Simulation summary

| Formula | System | Theory | Remark | Result |
|---|---|---|---|---|
| bare W(110) slab | reaction Ru(EtCp)2 → Ru(EtCp)* + EtCp* (Ru(EtCp)2 = bis(ethylcyclopentadienyl)ruthenium) at a full inhibitor layer of acetylacetone (enol) (bound by Hacac → C5H7O2* + ½ H2; 2.7 per nm²), 10 Pa gas pressure, 1.48 nm² cell | transition-state theory on optB88-vdW//r2SCAN+rVV10 | not checked against measurements; a structure isn't fully relaxed; from a constrained structure, not a true saddle; the final products' energy is unknown; the inhibitors move aside, over an unknown barrier; with estimated vibrations | log10 of the net rate per site in s⁻¹ at 150 °C, ignoring competing reactions -52.9; log10 of the net rate per site in s⁻¹ at 250 °C, ignoring competing reactions -43.1; log10 of the net rate per site in s⁻¹ at 350 °C, ignoring competing reactions -36.5 |
| amorphous HfO₂ with 6.7 OH per 100 Å² of surface | reaction O-H* + Hf(MeCp)2Me(OMe) → O-Hf(MeCp)2(OMe)* + CH4 (Hf(MeCp)2Me(OMe) = methoxo(methyl)bis(methylcyclopentadienyl)hafnium) at a full inhibitor layer of acetylacetone (enol) (bound by Hacac + OH* → C5H7O2* + H2O; 3.3 per nm²), 10 Pa gas pressure, 1.19 nm² cell | transition-state theory on rev-vdW-DF2//r2SCAN+rVV10 | not checked against measurements; a higher saddle may lie on the way; a spectator ligand has slipped on or left its metal; a surface atom is drawn up, over an unknown barrier; an unconfirmed saddle; one patch of a glass that a learned potential made; the separated products may be too high; with estimated vibrations | log10 of the net rate per site in s⁻¹ at 150 °C, ignoring competing reactions -29.8; log10 of the net rate per site in s⁻¹ at 250 °C, ignoring competing reactions -25.1; log10 of the net rate per site in s⁻¹ at 350 °C, ignoring competing reactions -21.8 |
| non-crystalline Si₃N₄ with 4.3 surface NH₂ and 4.3 surface NH per square nanometer | reaction N-H* + HfCp(NMe2)3 → N-Hf(C5H5)(NMe2)2* + HNMe2 (HfCp(NMe2)3 = (cyclopentadienyl)tris(dimethylamido)hafnium) at a full inhibitor layer of trichloro(propyl)silane (bound by Si(nPr)Cl3 + H* → SiC3H7Cl2* + HCl; 2.6 per nm²), less one molecule per cell,, 10 Pa gas pressure, 1.16 nm² cell | transition-state theory on optB88-vdW//r2SCAN+rVV10 | not checked against measurements; its edge-sharing tetrahedra may be unusually reactive; one patch of a glass that a learned potential made; the slab has a lower form; with estimated vibrations | log10 of the net rate per site in s⁻¹ at 150 °C, ignoring competing reactions -18.9; log10 of the net rate per site in s⁻¹ at 250 °C, ignoring competing reactions -16.6; log10 of the net rate per site in s⁻¹ at 350 °C, ignoring competing reactions -15.0 |
| bare Co(0001) slab | reaction [C6H5N]H* + Ru(EtCp)2 → [C6H5N]Ru(EtCp)* + EtCpH (Ru(EtCp)2 = bis(ethylcyclopentadienyl)ruthenium) at a full inhibitor layer of aniline (bound by aniline → C6H6N* + ½ H2; 2.0 per nm²), 10 Pa gas pressure, 1.47 nm² cell | transition-state theory on r2SCAN+rVV10 | not checked against measurements; with estimated vibrations | log10 of the net rate per site in s⁻¹ at 150 °C, ignoring competing reactions -21.3; log10 of the net rate per site in s⁻¹ at 250 °C, ignoring competing reactions -17.5; log10 of the net rate per site in s⁻¹ at 350 °C, ignoring competing reactions -14.8 |
| amorphous SiO₂ with 4.1 OH per 100 Å² of surface | reaction O-H* + Hf(MeCp)2Me2 → O-Hf(MeCp)2Me* + CH4 (Hf(MeCp)2Me2 = dimethylbis(methylcyclopentadienyl)hafnium), 10 Pa gas pressure, 1.45 nm² cell | transition-state theory on rev-vdW-DF2//r2SCAN+rVV10 | this method missed its lab check on sticking probabilities; one patch of a glass that a learned potential made; the slab has a lower form | log10 of the net rate per site in s⁻¹ at 150 °C, ignoring competing reactions 2.7; log10 of the net rate per site in s⁻¹ at 250 °C, ignoring competing reactions 1.8; log10 of the net rate per site in s⁻¹ at 350 °C, ignoring competing reactions 1.1; log10 of the net rate per site in s⁻¹ at 450 °C, ignoring competing reactions 0.7 |
| amorphous Al₂O₃ with 7.2 OH per 100 Å² of surface | reaction [C5HF6O2]* + MoCl5 → Cl* + [C5HF6O2]MoCl4 at a full inhibitor layer of hexafluoroacetylacetone (enol) (bound by Hhfac + OH* → C5HO2F6* + H2O; 2.7 per nm²), less one molecule per cell,, 10 Pa gas pressure, 1.11 nm² cell | transition-state theory on optB88-vdW//r2SCAN+rVV10 | not checked against measurements; from a constrained structure, not a true saddle; one patch of a glass that a learned potential made; the separated products may be too high; the slab has a lower form; the true top may be higher; with estimated vibrations | log10 of the net rate per site in s⁻¹ at 250 °C, ignoring competing reactions -5.1; log10 of the net rate per site in s⁻¹ at 400 °C, ignoring competing reactions -4.2; log10 of the net rate per site in s⁻¹ at 550 °C, ignoring competing reactions -3.6 |
| bare Cu(111) slab | reaction HfCl4 → HfCl3* + Cl* at a full inhibitor layer of 2,2,6,6-tetramethyl-3,5-heptanedione (enol) (bound by Hthd → C11H19O2* + ½ H2; 1.3 per nm²), 10 Pa gas pressure, 1.48 nm² cell | transition-state theory on r2SCAN+rVV10 | not checked against measurements; an unconfirmed saddle; includes a rearrangement of the surface; the inhibitors move aside, over an unknown barrier; with estimated vibrations | log10 of the net rate per site in s⁻¹ at 150 °C, ignoring competing reactions 4.2; log10 of the net rate per site in s⁻¹ at 250 °C, ignoring competing reactions 4.1; log10 of the net rate per site in s⁻¹ at 350 °C, ignoring competing reactions 4.1 |
| amorphous Si₂N₂O slab bearing NH₂ (1.7 nm⁻²), OH (3.4 nm⁻²) and NH (3.4 nm⁻²) | reaction O-[C3H9Si]* + MoO2Cl2 → O-MoOCl2(O[C3H9Si])* at a full inhibitor layer of (dimethylamino)trimethylsilane (bound by SiMe3(NMe2) + H* → SiC3H9* + C2H7N; 2.5 per nm²), less one molecule per cell,, 10 Pa gas pressure, 1.18 nm² cell | transition-state theory on rev-vdW-DF2//r2SCAN+rVV10 | not checked against measurements; an unconfirmed saddle; its edge-sharing tetrahedra may be unusually reactive; one patch of a glass that a learned potential made; the product can fall back, so it assumes a further step that takes 1 s; the slab has a lower form; with estimated vibrations | log10 of the net rate per site in s⁻¹ at 250 °C, ignoring competing reactions -14.2; log10 of the net rate per site in s⁻¹ at 400 °C, ignoring competing reactions -13.5; log10 of the net rate per site in s⁻¹ at 550 °C, ignoring competing reactions -13.7 |
| TiN (100), bare | reaction butanal → C4H8O* (in which its C bonds to the surface's N), 10 Pa gas pressure, 1.16 nm² cell | transition-state theory on rev-vdW-DF2//r2SCAN+rVV10 | this method missed its lab check on sticking probabilities; the path was followed in a higher electronic state; the product can fall back, so it assumes a further step that takes 1 s; with estimated vibrations | log10 of the net rate per site in s⁻¹ at 150 °C, ignoring competing reactions -2.6; log10 of the net rate per site in s⁻¹ at 250 °C, ignoring competing reactions -4.7; log10 of the net rate per site in s⁻¹ at 350 °C, ignoring competing reactions -6.2; log10 of the net rate per site in s⁻¹ at 450 °C, ignoring competing reactions -7.2 |
| bare Ru(0001) slab | reaction Ru(EtCp)2 → C14H17Ru* + H* (by C-H scission; Ru(EtCp)2 = bis(ethylcyclopentadienyl)ruthenium) at a full inhibitor layer of HCOOH (bound by HCOOH → CHO2* + ½ H2; 7.6 per nm²), 10 Pa gas pressure, 1.57 nm² cell | transition-state theory on r2SCAN+rVV10 | not checked against measurements; from a constrained structure, not a true saddle; the final products' energy is unknown; with estimated vibrations | log10 of the net rate per site in s⁻¹ at 150 °C, ignoring competing reactions -27.7; log10 of the net rate per site in s⁻¹ at 250 °C, ignoring competing reactions -22.7; log10 of the net rate per site in s⁻¹ at 350 °C, ignoring competing reactions -19.3 |
| hydroxylated m-ZrO₂(1̄11) with 4.5 × 10¹⁴ bridging OH/cm² | reaction [C4H9S]* + Ru(EtCp)2 → EtCp* + [C4H9S]Ru(EtCp)* (Ru(EtCp)2 = bis(ethylcyclopentadienyl)ruthenium) at a full inhibitor layer of butanethiol (bound by BuSH + OH* → C4H9S* + H2O; 3.0 per nm²), less one molecule per cell,, 10 Pa gas pressure, 1.33 nm² cell | transition-state theory on r2SCAN+rVV10 | not checked against measurements; from a constrained structure, not a true saddle; the product can fall back, so it assumes a further step that takes 1 s; the separated products may be too high; with estimated vibrations | log10 of the net rate per site in s⁻¹ at 150 °C, ignoring competing reactions -22.8; log10 of the net rate per site in s⁻¹ at 250 °C, ignoring competing reactions -21.3; log10 of the net rate per site in s⁻¹ at 350 °C, ignoring competing reactions -20.3 |
| bare Mo(110) slab | reaction C4H7O* + H2O → butanal + OH* at a full inhibitor layer of butanal (bound by butanal → C4H7O* + ½ H2; 5.9 per nm²), 10 Pa gas pressure, 1.54 nm² cell | transition-state theory on rev-vdW-DF2//r2SCAN+rVV10 | r2SCAN+rVV10 missed its lab check on layers' densities and losses; a higher saddle may lie on the way; the loss may only thin the layer; the reference surface relaxed to a lower form | log10 of the net rate per site in s⁻¹ at 150 °C, ignoring competing reactions -5.0; log10 of the net rate per site in s⁻¹ at 250 °C, ignoring competing reactions -3.9; log10 of the net rate per site in s⁻¹ at 350 °C, ignoring competing reactions -3.2; log10 of the net rate per site in s⁻¹ at 450 °C, ignoring competing reactions -2.7 |
| Cu2O(100) with 5.6 bridging OH per nm² (a model of copper's native oxide) | reaction HfCl4 → HfCl3* + Cl* at a full inhibitor layer of bis(dimethylamino)dimethylsilane (bound by SiMe2(NMe2)2 + H* → SiC4H12N* + C2H7N; 1.4 per nm²), 1.43 nm² cell, gas at 10 Pa | transition-state theory on optB88-vdW//r2SCAN+rVV10 | not checked against measurements; in the adsorbed product the ligand only bridges to the surface; no saddle was found; the product can fall back, so it assumes a further step that takes 1 s; the products lie above the transition state; with estimated vibrations | log10 of the net rate per site in s⁻¹ at 150 °C, ignoring competing reactions -2.3; log10 of the net rate per site in s⁻¹ at 250 °C, ignoring competing reactions -1.7; log10 of the net rate per site in s⁻¹ at 350 °C, ignoring competing reactions -2.9 |